Calculated properties

Q: What does r2SCAN with the coupling to phonons give for Sc6O5 (C2/m)?
A: The Sommerfeld coefficient γ in r2SCAN is 20.55 mJ/(mol K²).

Q: What does r2SCAN with the coupling to phonons give for LiTa4C4 (I4/m)?
A: The Sommerfeld coefficient γ in r2SCAN is 9.03 mJ/(mol K²).

Task: estimate the r2SCAN with the coupling to phonons result for Ti2TaMoC4 (P2/m).
Answer: Sommerfeld coefficient γ in r2SCAN 11.18 mJ/(mol K²)

Task: estimate the r2SCAN with the coupling to phonons result for Sc₄O₃N (Pm3̄m).
Answer: Sommerfeld coefficient γ in r2SCAN 9.68 mJ/(mol K²)

Task: estimate the r2SCAN with the coupling to phonons result for Ta2Tc5Ge2 (P3m1).
Answer: Sommerfeld coefficient γ in r2SCAN 5.92 mJ/(mol K²)

Task: estimate the r2SCAN with the coupling to phonons result for Ti₂VAl₅B₁₆ (P6/mmm).
Answer: Sommerfeld coefficient γ in r2SCAN 14.92 mJ/(mol K²)

Q: What does r2SCAN with the coupling to phonons give for ZrTaB₄ (P6/mmm)?
A: The Sommerfeld coefficient γ in r2SCAN is 4.14 mJ/(mol K²).

Task: estimate the r2SCAN with the coupling to phonons result for ZrMoGe (Cmce).
Answer: Sommerfeld coefficient γ in r2SCAN 7.37 mJ/(mol K²)